Simulation summary

amorphous InGaZnO4 of low density (5.53 g/cm³), O atom (bonded to 1 In, 1 Ga and 2 Zn; 3.00 Å from the defect) at interstitial H (charge -1; as H on metal; nearest metals Ga at 1.5 Å, Ga at 2.5 Å, Ga at 2.6 Å, Zn at 3.2 Å and Ga at 3.4 Å) by LAK on r2SCAN geometries (remark: such values missed their lab check; a learned potential made the glass; usually not the lowest form at this charge; includes a lasting rearrangement of the glass) -> electric quadrupole coupling constant C_Q of the O-17 nucleus -2.61 MHz